Calculated properties

Formula; System; Functional; Remark; Work function Φ [eV]
Ti6CuTe2; thin (10-10)-oriented layer, about 12 Å thick (on the ordered crystal's own axes), with Zr for the outermost Ti; DFT (r2SCAN); doubtful; 3.43